DFT (PBEsol) run on tau-MnAl finished: electronic density of states near the Fermi level (within about 0.4 eV) = 0.599 states/eV per atom, electron spin polarization in an energy window around EF = -40.92 %, largest atomic spin magnetic moment = 2.253 μ_B [experiment: MnAl (τ, P4/mmm): ordered moment 1.94 μB (for Mn)]
DFT (PBEsol) run on CoPtNi6 [P-6m2], neutral Ni vacancy (site 2 of 2), 24-atom cell finished: electronic density of states near the Fermi level (within about 0.4 eV) = 1.480 states/eV per atom, electron spin polarization in an energy window around EF = -65.44 %, net μ_spin per cell = 17.71 μ_B, largest atomic spin magnetic moment = 1.918 μ_B
r2SCAN meta-GGA run on Sc6IrTe2 [P31m], Cl substituting for Te, 1 in 12 finished: electronic density of states near the Fermi level (within about 0.4 eV) = 0.867 states/eV per atom
DFT (PBEsol) run on Sc3Hf2ZrN6 [C2/m] finished: electronic density of states near the Fermi level (within about 0.4 eV) = 0.224 states/eV per atom